Calculated properties

GGA-PBEsol run on enargite-type Cu3PS4, [100]–[001] shear strain: +6.75% finished: E_strained − E_unstrained = 8.255 meV atom⁻¹, σ_shear = 2.318 GPa
GGA-PBE run on hexagonal GeSb2Te4 (R-3m), [11-20]–[1-100] shear strain: +3.6% finished: E_strained − E_unstrained = 2.065 meV atom⁻¹, σ_shear = 0.554 GPa
GGA-PBEsol run on Al3AsSb2 (P3m1), +1.5% shear strain between [0001] and [1-100] finished: E_strained − E_unstrained = 0.529 meV atom⁻¹, σ_shear = 0.419 GPa
PET-MAD-S 1.6 (machine-learned potential) run on Hf2Ti2AlN3 (P63/mmc), +2% biaxial strain in the (0001) plane, other dimensions held finished: E_strained − E_unstrained = 12.33 meV atom⁻¹, average in-plane stress (σ_xx + σ_yy)/2 (tensile > 0) = 7.541 GPa
PET-MAD-S 1.6+D3(BJ) (machine-learned potential) run on rhombohedral BaO3Ti, biaxial ε_∥ = +4.5%, (0001) plane finished: E_strained − E_unstrained = 44.15 meV atom⁻¹, average in-plane stress (σ_xx + σ_yy)/2 (tensile > 0) = 11.01 GPa
GGA-PBEsol run on chalcopyrite AgGaSe2 (I-42d), biaxial ε_∥ = +1.5%, (001) plane finished: E_strained − E_unstrained = 1.777 meV atom⁻¹, average in-plane stress (σ_xx + σ_yy)/2 (tensile > 0) = 0.803 GPa
GGA-PBEsol run on SnPbSeTe (P21/m), +2.4% biaxial strain in the (100) plane (remark: doubtful) finished: E_strained − E_unstrained = 8.777 meV atom⁻¹
MACE-MPA-0 (machine-learned potential) run on orthorhombic CrCuS4Ti (Imma), biaxial ε_∥ = +0.5%, (100) plane finished: E_strained − E_unstrained = 0.457 meV atom⁻¹, average in-plane stress (σ_xx + σ_yy)/2 (tensile > 0) = 0.823 GPa